We ran LDA (VWN) on HfTiN2 (space group P-3m1) and found that its density of states within about 0.4 eV of the Fermi level is 0.364 states/eV per atom.
When a Ga-for-Zn substitution (Ga_Zn) in trigonal Zn2Au2LaBa (space group P-3m1, no. 164) (25% Ga substitution) is calculated with AM05, the density of states within about 0.4 eV of the Fermi level is 0.708 states/eV per atom.